We ran GFN1-xTB (tight binding) on Zr2Pt2Se7Te (space group P3m1) (strained +2.4% in shear between [1-100] and [11-20]) (remark: doubtful: so small a gap may close between the k-points) and found that its calculated band gap is 0.04 eV.
We ran r2SCAN0+SOC on B3Al5As3Sb5 (space group R3m) (remark: doubtful: the k-points may have missed a band edge, or a crossing of bands) and found that its calculated band gap is 0.68 eV.
We ran HSE06 on Cs2GaH4F (space group P4/mmm) (on the lattice of Cs2AlH4F) and found that its calculated band gap is 1.99 eV.
We ran WC on NaLi2AcBi2 (space group P-3m1) and found that its calculated band gap is 0.26 eV.
We ran CAM-B3LYP on disodium oxide (space group P-3m1) and found that its calculated band gap is 4.61 eV.
We ran HSE06 on Gd2AgZn (space group P4/mmm) (-1% (001) biaxial strain) and found that its calculated band gap is 0.00 eV.
When BaCu6As2 (space group P4/mmm) is calculated with mBEEF, the calculated band gap is 0.00 eV.
We ran optB86b-vdW on ScInS2 (space group R3m) (at p = 1 GPa) and found that its calculated band gap is 0.21 eV.
We ran optB88-vdW on ZrSc2Ti3Sn3 (space group Amm2) and found that its calculated band gap is 0.00 eV.
We ran rev-vdW-DF2 on AsS2 (space group C2/m) and found that its calculated band gap is 0.91 eV.
We ran TM on PdCoNiAuIn6 (space group Pm) (-1.5% (001) biaxial strain) and found that its calculated band gap is 0.00 eV.
When Na3Ga (space group P4/mmm) is calculated with HSE06, the calculated band gap is 0.00 eV.
When calcio-olivine (C2S) is calculated with HSE06, the calculated band gap is 5.90 eV.
When YPd4Cu2Si (space group R-3m) (+1.5% (0001) biaxial strain) is calculated with HSE06, the calculated band gap is 0.00 eV.
We ran PBEsol on GeSi6C (space group Amm2) and found that its calculated band gap is 0.00 eV.
We ran LDA on Al3B4N7 (space group R3m) (under uniaxial strain of +1% in the [11-20] direction, other dimensions fixed) and found that its calculated band gap is 3.07 eV.
When NaLaZr2O6 (space group R3) (ε_[1-100] = -2.25%, uniaxial) is calculated with sX-LDA, the calculated band gap is 5.32 eV.
We ran evGW@r2SCAN on Y3AlTe6 (space group R-3) (at p = 1 GPa) and found that its calculated band gap is 1.31 eV.
We ran r2SCANh on Sb4Ta2O11 (space group P-1) (+3% (001) biaxial strain) and found that its calculated band gap is 3.81 eV.
Measurements on ZnGeAs2 (I-42d) find a band gap of 1.15 eV (chalcopyrite, 300 K). We ran r2SCANh on chalcopyrite zinc germanium arsenide (space group I-42d) and found that its calculated band gap is 1.08 eV.
When HfO2 (phase not stated) is measured, the band gap is 6.0 eV (gate oxide). We ran optB88-vdW on anatase hafnia and found that its calculated band gap is 4.52 eV.
When Rh3CuAl4 (space group Pmmm) is calculated with vdW-DF-cx, the calculated band gap is 0.00 eV.
Measurements on Se0.5Te0.5 (alloy, P3121) find an optical gap of 0.75 eV (approximate, nominal composition, optical absorption). When TeSe (space group F-43m) is calculated with HSE06, the calculated band gap is 0.00 eV.
When La2YBiO4Te2 (space group Amm2) (under uniaxial strain of -3% in the [010] direction, other dimensions fixed) is calculated with HSE06, the calculated band gap is 1.77 eV.